r²SCAN+D3(BJ) predicts that rhombohedral As2SSe2 (space group No. 166) has a formation energy of -0.13 eV/atom.

PBEsol gives monoclinic sodium ozonide (NaO3) (space group No. 4) (pressure: 20 GPa) (remark: doubtful: the cell's symmetry or starting geometry may have kept it from a lower structure) a density of states within about 0.2 eV of the Fermi level of 0.534 states/eV per atom.